At the GGA-PBE level, Ge2 Pt3 Si1 Ti3 (P3m1) shows a min. optical phonon freq. at Γ (imag. as negative) of 69.04 cm^-1.
At the GGA-PBEsol level, N1 O1 Sc1 V1 (R3m) (remark: doubtful) shows a min. optical phonon freq. at Γ (imag. as negative) of 240.2 cm^-1.
At the PET-OMat-S (machine-learned potential) level, Al1 Lu1 Ni1 Re1 (F4̄3m) shows a min. optical phonon freq. at Γ (imag. as negative) of 128.4 cm^-1.
According to PET-OMat-S (machine-learned potential), Ge2TeSe (R3m) has a min. optical phonon freq. at Γ (imag. as negative) of 42.57 cm^-1.
According to MACE-MPA-0 (machine-learned potential), Pd1 Pt1 Si1 (I4̄m2) (remark: doubtful) has a min. optical phonon freq. at Γ (imag. as negative) of 166.9 cm^-1.
At the PET-OMAD-S (machine-learned potential) level, Hf3 N5 Zr2 (Immm) shows a min. optical phonon freq. at Γ (imag. as negative) of 106.0 cm^-1.
At the SevenNet-0 (machine-learned potential) level, Cs1 O2 Rb1 (Imm2) shows a min. optical phonon freq. at Γ (imag. as negative) of 75.68 cm^-1.
According to PET-OMat-S (machine-learned potential), Ga1 In3 Te4 (P1̄) has a min. optical phonon freq. at Γ (imag. as negative) of 48.97 cm^-1.
According to PET-MAD-S 1.6 (machine-learned potential), C2 Hf1 Nb1 (P6̄m2) has a min. optical phonon freq. at Γ (imag. as negative) of 158.5 cm^-1.
At the PET-MAD-S 1.6 (machine-learned potential) level, Al1 In2 N6 Sc3 (C2/m) shows a min. optical phonon freq. at Γ (imag. as negative) of 119.2 cm^-1.
At the GGA-PBEsol level, MoNi (P4/mmm) shows a min. optical phonon freq. at Γ (imag. as negative) of 184.3 cm^-1.
At the rev-vdW-DF2 level, Bi1 Sb1 Se1 Te2 (P2/m) shows a min. optical phonon freq. at Γ (imag. as negative) of 41.67 cm^-1.